La$_{2}$Cu$_{2}$O$_{5}$(100) slab (space group C2/m), 18.3 Å slab
functional: DFT (PBEsol)
DOS within ~0.2 eV of E$_{F}$: 0.276 states/eV per atom

Zr6PdIn (space group I4/mmm)
functional: HSE12s
DOS within ~0.2 eV of E$_{F}$: 0.736 states/eV per atom

ZrNb$_{2}$CN$_{2}$(10$\bar{1}$0) slab (space group P$\bar{3}$m1), 10.9 Å slab
functional: TM
DOS within ~0.2 eV of E$_{F}$: 0.366 states/eV per atom

Ta$_{5}$Pt (space group C2/m)
functional: SG4
DOS within ~0.2 eV of E$_{F}$: 0.664 states/eV per atom